DFT results

| formula | space group | system | theory | remark | result |
|---|---|---|---|---|---|
| La₄PtIn₃ | Pmm2 | - | MACE-MPA-0 (machine-learned potential) | doubtful: it relaxed to a cell whose proportions differ from the given one's by over 8% | formation energy -0.62 eV/atom |
| ordered Sn₀.₃₇₅Si₀.₁₂₅Ge₀.₅ | Amm2 | +1% (100) biaxial strain | SCAN | - | mean atomic volume 27.3 Å3/atom |